Computed values

YBiMn2O7 [Imma, No. 74] was studied in PBE+U, where its largest spin moment on one atom equals 3.230 μB.
Within PBEsol, α-trigermanium tetranitride (ε_[1-100] = -0.75%, uniaxial) is found to have a mean transverse strain of 0.201 %.
Co3NiSi8 [I4/mmm, No. 139] was studied in PBEsol (remark: doubtful), where its density of states within about 0.4 eV of the Fermi level equals 0.268 states/eV per atom.
Within PBE, Ga4NPAs2 [Cm, No. 8] (remark: doubtful: the result may have an error that comes from the set-up or the analysis) is found to have a mean distance from the Ga site to its first shell of neighbours of 2.297 Å.
A 2D sheet of Mn2P2S3Te3 (+4% equibiaxial in-plane strain) was studied in PW91, where its calculated band gap equals 0.0 eV.
Rb4GaVF12 [P-3m1, No. 164] (uniaxial ε_[0001] = +3%, ε⊥ = 0) was studied in PBEsol, where its lowest optical phonon at the zone centre (negative if imaginary) equals 22.24 cm⁻¹ and its mean electronic relative permittivity equals 2.208.
Within LDA, matlockite (PbFCl) ((001)-plane biaxial strain: -3%) is found to have a hole mass (harmonic mean over directions) of 0.895 m_e.
K2MnCoF6 [P4/mmm] (+0.8% uniaxial strain along [100]) was studied in LDA (remark: not the ground state), where its density of states within about 0.2 eV of the Fermi level equals 0.554 states/eV per atom, its spin polarisation near the Fermi level equals -70.51 % and its largest spin moment on one atom equals 4.413 μB.
Within PBE, zinc-blende indium monophosphide is found to have a hole mass (harmonic mean over directions) of 0.093 m_e. In experiments on it, the hole mass is 0.56 m_e (300 K).
MgB2ZrO6 [R-3, No. 148] was studied in LDA, where its volume equals 10 Å³ per atom.
MnN [P63mc] was studied in PBEsol, where its volume equals 10 Å³ per atom.
Within HSE06@PBE, a 2D sheet of molybdic anhydride (MoO3) (+1% equibiaxial in-plane strain) is found to have a calculated band gap of 3.6 eV.